DFT results

| crystal | case | theory | remark | Rh 3d5/2 core-level binding energy relative to EF (calibrated against one experimental peak) [eV] | Rh 3d5/2 core-level shift with respect to the substrate line [eV] |
|---|---|---|---|---|---|
| adsorbate-free Rh (111) facet | surface Rh atom (bonded to 9 Rh, and to Cl of the adsorbate; 0.1 Å above the adsorbate-free surface's top heavy atom) beside intact adsorbed HfCl4, adsorption density 1.01 nm⁻² | RPBE ΔSCF on r²SCAN+rVV10 geometries | its lab check passed, but had no case like this | 307.00 | -0.22 |